| Crystal | System | Theory | Remark | Surface preparation energy (distortion to the adsorption geometry) [eV] | Adsorbate distortion energy [eV] | Adsorbate-surface interaction energy relative to the deformed fragments [eV] | E_ads,nl (nonlocal dispersion part of the adsorption energy) [eV] | Adsorption ΔZPE [eV] | Maximum harmonic frequency of the adsorbate [cm^-1] |
|---|---|---|---|---|---|---|---|---|---|
| clean In0.5Ga0.5As(110) with adsorbed NF3 | coverage 0.69 × 10¹⁴ cm⁻², molecular state | r²SCAN+rVV10 | the alloy is an ordered stand-in; at best metastable, as a reacted form is lower in r2SCAN+rVV10 | 0.00 | 0.01 | -0.27 | -0.15 | 0.02 | 1050 |